1. 6H-carborundum, starting from the P63mc structure: PET-MAD-S 1.6+D3(BJ) (machine-learned potential) total energy per atom referenced to the zinc-blende (B3) structure 3.05 meV per atom